First-principles data

When Sc on Zr's site next to Ta on Zr's site in monoclinic ZrO2 (space group P21/c) (charge -1, spin 1/2, about C1 symmetry, nucleus: Zr with 7 O at 2.06 to 2.26 Å, 3.47 Å from the atom with the most spin) is calculated with HSE (remark: not checked against measurements), the ⁹¹Zr nuclear quadrupole coupling constant (NQCC) is -21.7 MHz and the quadrupolar asymmetry parameter η_Q is 0.13.